At the PET-OMAD-S+D3(BJ) (machine-learned potential) level, InB3N2P2 [Pmm2] shows an enthalpy of formation of 0.21 eV/atom.
At the rigid-ion Morse (force field) level, MgZnO2 [R-3m] (-3% biaxial strain in the (0001) plane) shows a mean atomic volume of 8.9 A^3/atom.
At the DFT-r2SCAN level, C15 ScAl2 [Fd-3m] (under 3 GPa pressure) shows an electronic DOS in a window of about ±0.2 eV centered on the Fermi energy of 0.546 states/eV per atom.
According to DFT-PBEsol, MnFe2Ni9 [P4/mmm] (biaxial ε∥ = +0.8%, (001) plane) has an ε⊥ (normal to the (001) plane) of -0.925 %.
At the DFT-PBEsol level, CrS2 [Fd-3m] (-3% biaxial strain in the (001) plane) shows a theoretical band gap Eg of 0.00 eV.
According to DFT-PBE, VIr3B4 [P63/m] has a mean atomic volume of 10.5 A^3/atom.
According to EAM (force field), TaW3 [Pm-3n] (biaxial ε∥ = +1%, (110) plane) has an E(ε) − E(0) of 4.843 meV per atom and a mean biaxial stress (tension positive) of 4.609 GPa.
According to DFT-PBE, WPt [P4/mmm] (uniaxial strain ∥ [110]: -4.5%) has a mean atomic volume of 15.4 A^3/atom.